harmonic transition-state theory on r2SCAN+rVV10//rev-vdW-DF2 run on AlI3* → AlI2* + I*, Al/Ni-terminated NiAl(110), 3.0 Me-amd nm⁻² precoverage, 1.64 nm² cell, Me-amd: N,N'-dimethylacetamidinate (remark: the same calculation in rev-vdW-DF2 missed its lab check on clean surfaces' barriers; any barrier to entering the layer is left out; no saddle, as the path falls straight to the products; may be too fast, as any rise to the separated fragments isn't counted) finished: log10 of the reaction probability per collision from the gas (300 °C, if the layer doesn't block it) = 0.0
PW6B95-D3(BJ)//ωB97X-D3(BJ) run on gas-phase abstraction Si(CH3)3(N(CH3)2) + CF3 → Si(CH3)3(N(CH2)(CH3)) + CHF3 finished: reaction enthalpy at 298 K = -64.0 kJ/mol
r2SCAN on HSE06 geometries run on 4H-carborundum, substitutional Sc impurity at the Si site neighboring the C self-interstitial (Sc_Si–C_i), 4H polytype, charge -2, spin 1/2, on the quasi-cubic site of Si, about Cs symmetry, nucleus: Si with 4 C at 1.86 to 1.89 Å, 4.41 Å from the atom with the most spin, mean of 2 alike (remark: the isotropic part lacks core polarization) finished: isotropic ²⁹Si hyperfine coupling a = -13.8 MHz, axial ²⁹Si hyperfine coupling b (A∥ = a + 2b) = -1.60 MHz
r2SCAN+rVV10 run on bare Ru(0001) surface, band of the antisymmetric Ru-N stretch of NH2 bonded to two Ru (one mode per cell) at the reacting site before the step NH2* → NH* + H* (earlier: NH2 is adsorbed alone), slab model with a cell area of 1.0 nm² finished: mean length of the stretching bonds = 2.110 Å, Cartesian force constant between the bond's two atoms (along the bond) = 7.0 eV/Å²
r2SCAN on HSE06 geometries run on tetragonal strontium titanium oxide (space group I4/mcm), substitutional Ru impurity at the Ti site (RuTi), charge +2, spin 1, about C1 symmetry, nucleus: Sr with 12 O at 2.65 to 2.86 Å, 3.4 Å from the atom with the most spin (remark: some of the distortion may be the host's own; the isotropic part lacks core polarization) finished: isotropic ⁸⁷Sr hyperfine coupling a = -1.24 MHz, axial ⁸⁷Sr hyperfine coupling b (A∥ = a + 2b) = -0.19 MHz
r2SCAN+rVV10//rev-vdW-DF2 run on SiCl4 adsorbed on silicon-terminated ZrSi2(021) (lattice axes c < a < b) (remark: the same calculation in rev-vdW-DF2 missed its lab check on binding energies) finished: harmonic free energy of adsorption at 10 Pa (200 °C) = 0.79 eV, harmonic free energy of adsorption at 10 Pa (300 °C) = 1.02 eV, harmonic free energy of adsorption at 10 Pa (400 °C) = 1.25 eV
PBEsol on r2SCAN geometries run on Ge interstitial defect in hydrogenated amorphous silicon nitride with excess Si (SiN:H, 13 at.% H), charge +4, Fermi level at the gap centre, ⟨lowest-energy site⟩ averaged over the simulation cells (remark: not checked against measurements; the glass is a bond-switching model) finished: solution energy (against bulk Ge) = 6.53 eV, solution energy (against a free Ge atom) = 2.38 eV
rev-vdW-DF2 run on hydroxylated α-Al2O3(0001), with 15.3 bridging OH per nm², band of the umbrella of CH3 bonded to O (mixed with the antisymmetric deformation of CH3 bonded to O; 2 modes per cell) at the reacting site after the step O-H* + SiPh(OMe)3 → O-SiPh(OMe)2* + MeOH, 1.4 nm² cell (remark: such values missed their lab check in r2SCAN+rVV10; the product may have lower forms) finished: harmonic wavenumber (intensity-weighted mean) = 1425 cm-1
PBEsol on rescaled r2SCAN geometries run on niobium monophosphide (space group I4_1md), suspended (112)-oriented film, 0.66 nm in thickness,, thickness: 6 atomic layers, termination: asymmetric (Nb on top), adsorbate: H (ordered, top side only), coverage: 3.4 atoms/nm² (remark: this method missed its lab check on elements' work functions) finished: work function (mean of the top and bottom faces) = 4.32 eV
transition-state theory on HSE06-D3(BJ)//r2SCAN+rVV10 with a ωB97M-V cluster correction run on OH/NH-terminated β-Si3N4(0001) (6.0 and 6.0 nm⁻², respectively), reaction O-H* + InMe3 → O-InMe2* + CH4 (first ligand exchange), computational cell spanning 1.50 nm^2 (remark: r2SCAN+rVV10 missed its lab check on barriers) finished: log10 of the rate of crossing the barrier in s⁻¹ (from the gas at 1 Torr, per free site, 100 °C) = 2.9, log10 of the rate of crossing the barrier in s⁻¹ (from the gas at 1 Torr, per free site, 200 °C) = 2.5, log10 of the rate of crossing the barrier in s⁻¹ (from the gas at 1 Torr, per free site, 300 °C) = 2.3, log10 of the rate of crossing the barrier in s⁻¹ (from the gas at 1 Torr, per free site, 400 °C) = 2.2, log10 of the rate constant of crossing the barrier in s⁻¹ (from the adsorbed state, 100 °C) = 4.3, log10 of the rate constant of crossing the barrier in s⁻¹ (from the adsorbed state, 200 °C) = 6.3
TASK on r2SCAN geometries run on α-Ga2O3 (R-3c) with Cl on 2.08% of the O sites (1.3×10²¹ cm⁻³), periodic array of neutral dopants, at the undoped r2SCAN lattice, no spin-orbit coupling (remark: not checked against measurements) finished: Fermi level above the conduction band edge (undoped host with as many electrons in jellium) = 1.214 eV
r2SCAN meta-GGA run on amorphous indium gallium zinc oxide with an atomic ratio of In:Ga:Zn = 1:2:1, O atom (bonded to 1 In and 2 Ga; 3.57 Å from the defect) at an O vacancy holding one H (charge -1; as H on metal; the missing O was bonded to 1 In, 1 Ga and 1 Zn; nearest metals In at 1.6 Å, Zn at 1.9 Å, Ga at 2.1 Å, Ga at 3.1 Å and Ga at 3.3 Å) (remark: such values missed their lab check; a learned potential made the glass; it may ionize in a larger cell; metals trap two of the electrons, and in HSE06 such forms are almost never as stable as charge +1; includes a lasting rearrangement of the glass) finished: quadrupole coupling C_Q of ¹⁷O = 4.95 MHz, field-gradient asymmetry η = 0.10
r2SCAN meta-GGA run on TaSi2 (space group P6222), free-standing 0.97 nm diameter [10-10] nanowire, 42 atoms per repeat, as Ta14Si28 finished: share of the bulk's bonds lost in the ideal cut (bonds of up to 3.13 Å) = 23 %, share of undercoordinated atoms in the ideal cut = 71 %
PW6B95-D3(BJ)//ωB97X-D3(BJ) run on the gas-phase abstraction Si(CH3)3(N(CH3)2) + Br → Si(CH2)(CH3)2(N(CH3)2) + HBr finished: reaction enthalpy at 298 K = 58.4 kJ/mol
rev-vdW-DF2 on r2SCAN+rVV10 geometries run on GeS2 (amorphous), reaction Ge-S + HBr → Ge-Br + H-S of one molecule with one Ge-S bond, single reaction site picked for a low TS: breaking bond 2.35 Å, first shell of attacked Ge 2 S, first shell of leaving S 2 Ge, angle at leaving atom 83° (remark: the same calculation in r2SCAN+rVV10 missed its lab check on reaction energies; a learned potential made the glass) finished: reaction energy (from the free gas and the empty glass, negative if favourable) = -0.84 eV
RPBE//r2SCAN+rVV10 run on fivefold site of GaF3(01-12), reaction Ga* + F* + iPrOH(g) → Ga(OiPr)* + HF(g) at a top Ga atom (originally bonded to 5 F), in-plane supercell area: 2.01 nm2 (remark: not checked against measurements) finished: reaction energy of the ligand's uptake = 0.47 eV
HSE06 at r2SCAN's lattice run on zinc-blende Si0.5Ge0.5, substitutional B impurity at the Ge site neighboring a substitutional P impurity at the Ge site (BGe–PGe), an ordered alloy, charge 0, Cs symmetry, local vibrational mode: the 2nd highest of 10 finished: harmonic wavenumber (64-site cell, one k-point) = 618 cm-1
RPBE-D3//r2SCAN+rVV10 run on bare m-HfO2(-111) with adsorbed CH3, molecular adsorption, coverage 0.76 nm⁻² (remark: not checked against measurements) finished: adsorption energy (negative if bound) = -0.44 eV
optB88-vdW//rev-vdW-DF2 run on O-transfer step from adsorbed HCHO to the Rh(100) surface, HCHO* → CH2* + O* (remark: not checked against measurements) finished: reaction energy (each species adsorbed separately) = 0.05 eV
r2SCAN meta-GGA run on vacant oxygen site near the boundary between amorphous Al2O3 and the (-201) face of β-phase Ga2O3, a-Al2O3 side of interface 2, d = 1.0 Å (remark: one site in one model; shallow levels aren't counted; a lower structure may be missing) finished: stable charge across the gap of β-Ga2O3 = 2 e
r2SCAN meta-GGA run on amorphous In-Ga mixed oxide with a molar In-to-Ga ratio of 1:5, Ga atom (bonded to 5 O at 1.87 to 2.08 Å), sample 8, generated by quenching, no defect introduced (remark: such values missed their lab check; a learned potential made the glass) finished: quadrupole coupling C_Q of ⁷¹Ga = -8.0 MHz, field-gradient asymmetry η = 0.24
DFT (PBEsol) run on GaN in the flat-layer P6_3/mmc-type hexagonal structure (planarity imposed), with Ca on 4.17% and Sn on 4.17% of cation sites, σ = 0, single SQS configuration, Ga44Ca2Sn2N48 (remark: not checked against measurements) finished: energy relative to the wurtzite phase = 419.7 meV per formula unit
HSE06 hybrid DFT run on As vacancy near the interface of In0.5Ga0.5As strained in-plane to the InP(001) lattice, d_int = 0.8 Å (in In0.5Ga0.5As, from interface #1) (remark: one site in one model; shallow levels aren't counted) finished: stable charge across the gap of In0.5Ga0.5As = 1 e
PBEsol at r2SCAN's lattice run on wurtzite gallium(III) nitride, substitutional B impurity at the Ga site neighboring a substitutional In impurity at the Ga site (BGa–InGa), charge 0, C1 symmetry, local vibrational mode: the 3rd highest of 7 found about its light atoms (remark: the defect has a further local mode, which wasn't calculated; may lie within the host's longitudinal optical band) finished: harmonic wavenumber = 741 cm-1
r2SCAN+rVV10 run on F-terminated Ge(110) (one F per surface Ge atom), etch step (*Ge)(*GeF)2GeF + HF(g) → (*GeF)2GeF2 + *GeH (HF breaking the Ge-Ge back bond), lateral cell size: 1.36 nm² (remark: so low a frequency is only rough) finished: lower bound on the transition state's imaginary frequency = 64 cm-1
r2SCAN meta-GGA run on InGaZnO4 (amorphous, quench rate = 3 K/ps), In atom (bonded to 5 O; 2.47 Å from the defect) at an O vacancy (charge +2; the missing O was bonded to 2 In and 1 Ga; nearest metals Ga at 2.3 Å, In at 2.5 Å, Zn at 2.6 Å, In at 2.9 Å and Zn at 3.2 Å) (remark: not checked against measurements; a learned potential made the glass; includes a lasting rearrangement of the glass; without the cell's charged background, about 0.2 eV higher per unit of positive charge; with the core hole its sign may differ) finished: initial-state In 1s binding-energy shift (relative to its element's mean in the defect-free film) = 0.30 eV, initial-state In 1s binding-energy shift (relative to the same atom without the defect) = 0.10 eV
rev-vdW-DF2//r2SCAN+rVV10 run on initially clean Mo(100) after adsorption of 2.5 Br atoms per nm², reaction HBr(g) → Br(surface) + 1/2 H2(g), in-plane supercell area: 0.79 nm2 (remark: r2SCAN+rVV10 missed its lab check; r2SCAN+rVV10's magnetism here may be an artefact) finished: mean reaction energy (from zero up to this coverage) = -2.60 eV
r2SCAN meta-GGA run on wurtzite beryllia (space group P6_3mc), substitutional Li impurity at the Be site (LiBe), N↑ − N↓ equivalent to 2 μB at q = +1 and 1 μB at q = 0 (remark: one charge would lose its carrier to a band; depends on the cell's size) finished: mass-weighted displacement ΔQ between the charge states (+1/0) = 0.71 amu^½ Å, largest displacement of an atom between the charge states (+1/0) = 0.17 Å
RPBE//rev-vdW-DF2 run on SiI2N(C(CH3)(NCH3))(CH3)* → Me-amd* + SiI2* over NiSi(010), Ni/Si termination, axes b < a < c, Me-amd: N,N'-dimethylacetamidinate finished: activation barrier from the adsorbed reactant = 0.98 eV
DFT (PBEsol) run on P42/nmc-phase Hf0.5Zr0.5O2 whose cation sites are 3.12% La and whose anion sites are 1.56% H, σ = 0, single SQS configuration, Zr16Hf15LaO63H (remark: not checked against measurements) finished: calculated band gap (counting any defect levels) = 4.0 eV
LDA + Landauer transport run on Mn at the Σ5 (310)[001] symmetric tilt grain boundary in fcc Ir, substituting for Ir, 1.07 solute atoms per nm² (remark: the same calculation in r2SCAN missed its lab check on pure metals' clean boundaries; what a magnetic solute adds depends strongly on the functional; may not be converged) finished: specific resistance of one spin channel alone (spin up) = 1.57 fΩ m², specific resistance of one spin channel alone (spin down) = 1.53 fΩ m²
LAK on r2SCAN geometries run on amorphous In-Zn mixed oxide with a molar In-to-Zn ratio of 1:2, O atom (bonded to 3 In; to 2 In and 1 Zn without the defect; 3.83 Å from the defect) at interstitial H (charge -1; as a hydroxyl; nearest metals Zn at 2.4 Å, Zn at 2.4 Å, In at 2.6 Å, In at 2.7 Å and Zn at 2.7 Å) (remark: such values missed their lab check; a learned potential made the glass; it may ionize in a larger cell; metals trap two of the electrons, and in HSE06 such forms are almost never as stable as charge +1; includes a lasting rearrangement of the glass) finished: quadrupole coupling C_Q of ¹⁷O = -5.55 MHz